Computed values

Task: estimate the HISS result for an O vacancy near the interface of monoclinic ZrO2(001) on amorphous SiO2 (5.9 Å into the monoclinic ZrO2 from interface 1, at a site bonded to 3 Zr) (remark: one site in one model; shallow levels aren't counted).
Answer: q_stable at EF = E_VBM of monoclinic ZrO2 2 e and stable charge state for a Fermi level at the conduction band bottom of monoclinic ZrO2 -1 e